Simulation summary

Task: estimate the BEEF-vdW result for the point defect V_Ge[0] (site 4 of 11) in ordered Sn₀.₀₆₂₅Ge₀.₉₃₇₅ [Amm2] (32-site supercell).
Answer: computed gap between filled and empty levels 0.000 eV